Computed values

compound & symmetry & case & functional & electron affinity χ [eV] & experiment \\
\hline
MgPbSSe & R3m & (11$\bar{2}$0) surface, 6.1 Å film & DFT-PBEsol & 3.83 & - \\
bismite (bismuth trioxide) & - & (010) surface, 12.1 Å film & HSE06@PBE & 2.67 & - \\
InGa$_{2}$AlAs$_{4}$ & R3m & (11$\bar{2}$0) surface, 6.2 Å film & DFT-PBE & 4.67 & - \\
carbon & Ia$\bar{3}$ & (001) surface, 8.9 Å film, hydrogen-capped & DFT-PBEsol & 0.92 & - \\
SnHfO$_{3}$ & - & isolated sheet & optB88-vdW & 1.91 & - \\
gallium(III) nitride & - & (110) slab, about 11 Å thick & DFT-PBE & 4.16 & - \\
ZrO2 & Pca21 & (100) surface, 5.3 Å film & DFT-PBE & 3.58 & ZrO2 (phase not stated): electron affinity = 2.07 eV \\
AlGaMgO$_{4}$ & R3m & (11$\bar{2}$0) surface, 4.7 Å film & MS2 & 3.54 & - \\